First-principles data

Calculations on P21/c-phase ZrO2 with 3.12% of cation sites Y, 3.12% of cation sites Sc and 1.56% of O sites vacant to compensate charge (fully relaxed, single Zr30YScO63 SQS) with r2SCAN+rVV10 yield an ECN(Y) of 6.7, an average bond distance of Y to its bonded neighbors of 2.255 Å, an ECN(Zr) of 6.7, an average bond distance of Zr to its bonded neighbors of 2.140 Å, an ECN(Sc) of 5.9 and an average bond distance of Sc to its bonded neighbors of 2.113 Å.
With r2SCAN+rVV10, we obtain for the reaction Si-Si + H2 → Si-H + H-Si of one molecule with one Si-Si bond in a-SiC:H with 42 at.% H (modeled as Si40C44H60) (at one 2.4 Å bond picked for a low transition state, with the attacked Si bonded to 3 C and 1 Si, and the leaving Si to 3 C and 1 Si at angles of 96°, 101° and 118° to the bond, with the molecule beside it, before it reacts) (remark: the glass is a bond-switching model) an interatomic distance between the attacked and leaving silicon atoms of 2.40 Å, a distance of the molecule's attacking hydrogen atom from the attacked silicon atom of 5.34 Å, a d(H_attacking–H_transferred) of 0.75 Å and a distance between the leaving Si and the transferred H of 5.69 Å.